## LuTaB4 [Immm]
r²SCAN results
N_5d(EF) of Lu in states/(eV·Lu atom): 0.14
N_4f(EF) of Lu in states/(eV·Lu atom): 0.008
N_5d(EF) of Ta in states/(eV·Ta atom): 0.36
N_2p(EF) of B in states/(eV·B atom): 0.046

## Ca2MgAg4Ga3 [P-4m2]
r²SCAN results
nearest-neighbour Ag–Ga distance: 2.54 Å
nearest-neighbour Mg–Ag distance: 2.71 Å
nearest-neighbour Ca–Ga distance: 3.25 Å